Computed values

| formula | symmetry | functional | absorption cross section per unit volume of a small sphere in water from 400 to 700 nm [μm²/μm³] | absorption cross section per unit volume of a small sphere in water from 700 to 1350 nm [μm²/μm³] |
|---|---|---|---|---|
| AuZn | P2/m | r²SCAN | 15 | 1.4 |
| ZnIn5S8 | F-43m | r²SCAN | 1.0 | 13 |